Simulation summary

formula, case, functional, remark, log10(kf/s⁻¹) with zero-point energy correction at 125 °C, log10(kf/s⁻¹) with zero-point energy correction at 400 °C
Si dangling bond (O_3≡Si•) near the interface of nitrided SiO2 on Si-strained Si0.75Ge0.25(110), "6.1 Å into the amorphous SiO2 from interface 1, total charge 0, reaction: Si• + HF → Si-F + H", RPBE + transition-state theory with a kT/h prefactor, "one path at one site in one model; the released atom ends up bonded, not free; the reactants have a lower arrangement; not checked against measurements", 3.3, 7.4
SiO2 on Si0.5Ge0.5(001) coherently strained to Si, "Si dangling bond (backed by two Si and one Ge, a centre of the Pb family) near the interface, 0.9 Å into the Si0.5Ge0.5 from interface 1, total charge 0, reaction: Si• + HF → Si-F + H", HISS + transition-state theory with a kT/h prefactor, "one path at one site in one model; the released atom ends up bonded, not free; an end point may not be fully relaxed; more than one step, with one saddle converged; not checked against measurements", -4.1, 3.1